Calculated properties

HfFeS2 (P-31m) by optPBE-vdW (remark: not the ground state) -> formation energy per atom -0.94 eV atom⁻¹
cadmium pyrotantalate (Fd-3m) by MS1 -> formation energy per atom -2.29 eV atom⁻¹
Rb3BiSe4 (I-43m) by BEEF-vdW -> formation energy per atom -0.82 eV atom⁻¹
ScPd4AlGa2 (P4/mmm) by DFT-LDA (remark: doubtful: it includes the strain energy of another functional's geometry) -> formation energy per atom -0.82 eV atom⁻¹
NaAg2TiF7 (Cm) by DFT (PBEsol) -> formation energy per atom -2.36 eV atom⁻¹
ditantalum silicide (P6_3/mmc) by DFT (PBEsol) -> formation energy per atom -0.26 eV atom⁻¹ [lab value: Ta2Si (I4/mcm): formation enthalpy -125.6 kJ/mol (298 K)]
HfZrSb (C2/c) by optB88-vdW (remark: doubtful: it includes the strain energy of another functional's geometry) -> formation energy per atom -0.51 eV atom⁻¹
BaZnSn (P63/mmc) by DFT (PBEsol) -> formation energy per atom -0.54 eV atom⁻¹
CuGa2PSe2 (I-4m2) by HSE06 hybrid DFT -> formation energy per atom -0.59 eV atom⁻¹
Ag4Si (Cmmm) by PET-MAD-S 1.6 (machine-learned potential) -> formation energy per atom 0.17 eV atom⁻¹
monocalcium dialuminate (C2/c) by r2SCAN meta-GGA -> formation energy per atom -3.32 eV atom⁻¹ [lab value: formation enthalpy -4023.8 kJ/mol, or -3.4753 eV/atom (298 K)]
Ti2NbCN2 (Imm2) by optPBE-vdW -> formation energy per atom -1.41 eV atom⁻¹
Ba4SeTe3 (Cmmm) by DFT (PBEsol) -> formation energy per atom -1.85 eV atom⁻¹
SrPd2Al3 (P6/mmm) by MS-B86bl -> formation energy per atom -0.70 eV atom⁻¹
Sr2Mg2SiGe (P4mm) by SCAN -> formation energy per atom -0.54 eV atom⁻¹
SrN3I (P2_1/m) by HSE06 hybrid DFT (remark: doubtful: it includes the strain energy of another functional's geometry) -> formation energy per atom -0.59 eV atom⁻¹
Sr4InGa5Si2 (Imm2) by optB86b-vdW (remark: doubtful: it includes the strain energy of another functional's geometry) -> formation energy per atom -0.48 eV atom⁻¹
HgZn5S3Te3 (P3m1) by DFT (PBEsol) -> formation energy per atom -0.44 eV atom⁻¹
Si6CGe5 (C2) by DFT (PBEsol) -> formation energy per atom 0.10 eV atom⁻¹
CrAu3 (Pm-3m) by rVV10 -> formation energy per atom 0.11 eV atom⁻¹
NbRuN2 (Pmc2_1) by SevenNet-0 (machine-learned potential) -> formation energy per atom -0.24 eV atom⁻¹
MgZn5Te6 (P3m1) by DFT (PBEsol) -> formation energy per atom -0.46 eV atom⁻¹
Rb2AuCl (R-3m) by r2SCAN meta-GGA -> formation energy per atom -1.23 eV atom⁻¹
K2ThSnSeS3 (Pm) by DFT (PBEsol) -> formation energy per atom -1.37 eV atom⁻¹